1. TiFeCo2 [#225]: r2SCAN magnetic moment 1.41 μB per atom
2. NaSbO2 [C2/c]: r2SCAN hole mass (harmonic mean over directions) 0.942 m_e
3. silver(I,III) oxide [#131]: PBE density of states within about 0.2 eV of the Fermi level 0.440 states/eV per atom, mean Fermi velocity 3.612 10⁵ m/s
4. (0001) D019 Zr3Al surface, 5.0 Å slab: optB86b-vdW density of states within about 0.2 eV of the Fermi level 1.995 states/eV per atom
5. (110) face-centered cubic titanium surface, 18.6 Å slab: WC density of states within about 0.2 eV of the Fermi level 1.640 states/eV per atom
6. Li4H3O3Br [P21/m], Co substituting for Li (site 1 of 3), 12.5% Co: PBEsol+U net spin moment of the cell 2 μB, largest spin moment on one atom 1.867 μB
7. (110) zincblende indium antimonide surface, 9.4 Å slab: r2SCAN electron affinity 3.80 eV; vs experiment: electron affinity 4.59 eV (single crystal, (110) face, photoelectric threshold minus gap)
8. In2Ga2PAs3 [#8]: PBEsol shortest distance between two atoms 2.429 Å
9. (11-20) Ca2Cl3Br surface [#187], 7.1 Å slab: PBEsol electron affinity 2.12 eV
10. TiOBr [Pmmn], sheet, 2 layers: r2SCAN+rVV10 density of states within about 0.2 eV of the Fermi level 0.514 states/eV per atom
11. FeNiZnSn [#99]: PBE density of states within about 0.2 eV of the Fermi level 0.784 states/eV per atom, mean Fermi velocity 2.934 10⁵ m/s, spin polarisation near the Fermi level -50.88 %, largest spin moment on one atom 2.431 μB
12. (110) MgCuSn surface [#216], 4.4 Å slab: LDA work function 4.38 eV
13. Bi4S3Te3 [#8], neutral point defect Vac_Bi (site 3 of 4), 30-atom supercell: PBE+D3(BJ) mean outward shift of the defect site's first shell of neighbours 0.257 Å, largest shift of a host atom 0.860 Å
14. (100) silver selenide surface [#63], 9.0 Å slab: WC calculated band gap 0.71 eV; vs experiment: bulk Ag2Se (P212121): band gap 0.07 eV (approximate)
15. zirconium diselenide [#164]: PET-OMat-S+D3(BJ) (machine-learned potential) volume 24.4 Å³ per atom
16. Ga3Al3As5N [P31m]: PET-OMAD-S (machine-learned potential) formation energy -0.43 eV per atom
17. LuScO2Br2 [#99], atomically thin sheet, 1-layer slab: optB88-vdW (remark: doubtful) ionization energy 7.73 eV
18. TaMoSe2Te2 [#156], point defect Br_Te (next to 3 Ta), 1 out of 8: LDA density of states within about 0.4 eV of the Fermi level 0.276 states/eV per atom
19. TiTaNbAl9 [Cm]: PBEsol density of states within about 0.4 eV of the Fermi level 0.273 states/eV per atom, energy of mixing from TiNb2Al9 and TiTa2Al9 in the C2/m structure -0.377 meV/atom
20. SrPd2As2 [I4/mmm], neutral Pd vacancy, 25-atom cell, from the pure elements: SevenNet-0 (machine-learned potential) formation energy 0.74 eV
21. MgCd4ZnSe3S3 [#6]: LDA formation energy -0.75 eV per atom
22. Ga4Sb3As [P-43m]: PBE volume 28.4 Å³ per atom
23. (100) SnSi2CGe2 surface [#44], 7.2 Å slab: PBEsol density of states within about 0.2 eV of the Fermi level 0.273 states/eV per atom
24. L10 PdPt [#123]: PBEsol density 16.99 g/cm³, mean distance to the nearest neighbour 2.752 Å, mean distance from Pt to its 12 nearest neighbours 2.752 Å, mean distance from Pd to its 12 nearest neighbours 2.752 Å